Computed values

| Crystal | Space group | System | Functional | Computed min. direct gap [eV] | lab value |
|---|---|---|---|---|---|
| hexagonal gallium mononitride | - | -2% (0001) biaxial strain | DFT (PBEsol) | 1.948 | unstrained GaN (2H, P63mc): band gap = 3.44 eV (direct) |
| CuAu-I ordered InGaAs2 | P-4m2 | - | HSE06 hybrid DFT | 0.449 | Ga0.5In0.5As (alloy, F-43m): band gap = 0.75 eV |